DFT results

At the HSE06 on r2SCAN geometries level, a Zn atom (neighbours O at 1.89, 1.96 and 2.11 Å; H at 1.59 Å; nearest metal Ga at 2.92 Å; 1.59 Å from the defect) at interstitial H (charge -1; as H on metal; nearest metals Zn at 1.6 Å, In at 1.9 Å, Zn at 2.6 Å, Ga at 3.0 Å and In at 3.3 Å) in amorphous InGaZnO4 (remark: such values missed their lab check; a learned potential made the glass; usually not the lowest form at this charge) shows a quadrupole coupling C_Q of ⁶⁷Zn of 26.6 MHz and a field-gradient asymmetry η of 0.89.